ωB97X-D3(BJ) gives the pre-reaction complex of the gas-phase protonolysis Hf(N(CH3)2)4 + N2H4 → Hf(N(CH3)2)3(NH2NH) + HN(CH3)2 (calculated as a singlet) a distance between the Hf and N atoms whose bond is broken in the reaction of 2.08 Å, a Mayer bond order of the Hf–N bond broken in the reaction of 0.94, a distance between the H and N atoms whose bond is broken in the reaction of 1.02 Å, a Mayer bond order of the H–N bond broken in the reaction of 0.98, a Hf–N distance (bond formed in the reaction) of 2.52 Å and a Mayer bond order of the new Hf–N bond made by the reaction of 0.31.

ωB97X-D3(BJ) predicts that the gas-phase protolysis Hf(N(CH3)2)4 + (CH3)3CNH2 → Hf((CH3)3CNH)(N(CH3)2)3 + HN(CH3)2 has a r(Hf–N) for the bond formed in the first product of 2.06 Å, a Hf-N Mayer BO (bond formed, product 1) of 1.06, a net atomic charge of Hf in the first product by Hirshfeld partitioning of 0.69 e, a r_H–N (new bond in product 2) of 1.01 Å and a Mayer bond index for the H-N bond formed in the second product of 0.98.

ωB97X-D3(BJ) predicts that the reactant complex of the gas-phase ligand exchange Hf(N(CH3)2)4 + SiH2Cl2 → Hf(N(CH3)2)3Cl + SiH2ClN(CH3)2 (calculated as a singlet) has a distance between the Hf and N atoms whose bond is broken in the reaction of 2.35 Å, a Mayer bond order of the Hf–N bond broken in the reaction of 0.38, a distance between the Si and Cl atoms whose bond is broken in the reaction of 2.10 Å, a Mayer bond order of the Si–Cl bond broken in the reaction of 1.02, a Hf–Cl distance (bond formed in the reaction) of 2.97 Å and a Mayer bond order of the new Hf–Cl bond made by the reaction of 0.23.